{"formula": "orthorhombic CoPtZnO₄", "sg": "Imma", "xc": "DFT-r2SCAN", "net magnetic moment μ [μ_B/atom]": 0.4}
{"formula": "tetragonal W₂RuB₂", "sg": "P4/mbm", "xc": "DFT-PBEsol", "E_f [eV per atom]": -0.3}
{"formula": "hexagonal MgV₂B₆", "sg": "P6/mmm", "xc": "HSE03", "electronic DOS in a window of about ±0.2 eV centered on the Fermi energy [states/eV per atom]": 0.218}
{"formula": "cubic magnesium telluride", "sg": "Fm3̄m", "xc": "RPA@r2SCAN", "E_f [eV per atom]": -1.1, "measured": "MgTe (wurtzite, P63mc): formation enthalpy = -209.2 kJ/mol (298 K)"}
{"formula": "Ga2Al5As4Sb3", "sg": "R3m", "xc": "PET-OMat-S (machine-learned potential)", "softest optical mode frequency at q = 0 (negative if unstable) [cm-1]": 30.97}
{"formula": "rhombohedral AuCuO₂", "sg": "R3̄m", "xc": "MACE-MPA-0 (machine-learned potential)", "E_f [eV per atom]": -0.2}
{"formula": "orthorhombic manganese arsenide", "sg": "Pnma", "case": "constrained to the MnP lattice", "xc": "DFT-PBEsol", "electronic DOS in a window of about ±0.4 eV centered on the Fermi energy [states/eV per atom]": 0.698, "spin polarization near the Fermi level [%]": -15.69, "maximum local spin moment [μB]": 1.312, "measured": "unstrained MnAs (P63/mmc): ordered moment = 2.7 μB (powder, for Mn, 293 K, form factor extrapolated to H = 0, neutron diffraction)"}
{"formula": "La3Ru2Sn3", "sg": "C2/m", "xc": "r2SCAN+SOC", "E_f [eV per atom]": -0.7}
{"formula": "trigonal Nb₂Co₈NiTa", "sg": "P3m1", "xc": "SevenNet-0 (machine-learned potential)", "remark": "without LO-TO splitting", "ω_max(Γ) [cm-1]": 336}
{"formula": "Ga8Pb", "sg": "I4/mmm", "case": "on the lattice of Al8Pb", "xc": "r2SCAN+SOC", "electronic DOS in a window of about ±0.2 eV centered on the Fermi energy [states/eV per atom]": 0.364}
{"formula": "cubic Tl₂WBr₆", "sg": "Fm3̄m", "case": "(111) in-plane biaxial strain of -3%, no out-of-plane cell relaxation", "xc": "PET-OMat-S (machine-learned potential)", "E_strain [meV atom⁻¹]": 6.711, "average of the two in-plane principal stresses (tension taken as positive) [GPa]": -1.193}
{"formula": "tetragonal MgMn₂B₂", "sg": "I4/mmm", "xc": "DFT-r2SCAN", "remark": "doubtful: it relaxed to a cell whose proportions differ from the given one's by over 8%", "E_f [eV per atom]": -0.1}